## CuAlSnTe4 (space group I-4)
BLYP results
remark: doubtful: it includes the strain energy of another functional's geometry
energy of formation: -0.30 eV/atom

## CsInCl2 (space group R-3m)
mBEEF results
energy of formation: -1.58 eV/atom